CaPaTaS6 in P-31c was studied in r2SCAN+rVV10, where its valence-band separation E_v1 − E_v2 equals 0.00 eV.

NiCoV2 in P4/mmm, tetragonal was studied in r²SCAN, where its reflectance trough wavelength equals 430 nm and its reflectance at the dip equals 58 %.

Within r²SCAN, Sc4RhPd2Ag in R-3m (remark: metallic, and in good metals electrons carry most of the heat) is found to have a B/G of 2.73, a longitudinal wave velocity of 4.99 km/s, a transverse sound velocity of 2.48 km/s, a v_m of 2.78 km/s, a Debye temperature θ_D of 315 K and a κ_L,min of 0.80 W/(m K).

Within r2SCAN+rVV10, TiPd3Se4 in P-43m, cubic is found to have an absorptive part ε_2 of the interband dielectric function averaged from 800 to 2500 nm of 23.

SrHfAs2O8 in P-3, trigonal was studied in r²SCAN, where its mean Bader effective charge Q_B of Sr equals 1.71 e, its mean Bader effective charge Q_B of Hf equals 2.82 e, its mean Bader effective charge Q_B of As equals 2.89 e and its mean Bader effective charge Q_B of O equals -1.29 e.

SnSb2Te4 in Cmcm, orthorhombic was studied in r2SCAN+rVV10, where its ε_2^inter(3 eV) equals 16 and its ε_2^inter(5 eV) equals 3.8.

Within r²SCAN, Sr3Ni7B2 in R-3m is found to have a plasma frequency ω_p of 1.97 eV, an rms electron group velocity at E_F of 3.16 ×10⁵ m/s, a figure of merit ρ_0λ of 42.1 ×10⁻¹⁶ Ω m², a plasma frequency along the direction where it is lowest of 1.69 eV, a largest principal plasma frequency of 2.43 eV and a ρ_0λ along the best axis of 29.4 ×10⁻¹⁶ Ω m².

Ga2CuRh4Y in P4/mmm, tetragonal was studied in r²SCAN, where its cell volume per atom equals 14.7 Å³/atom.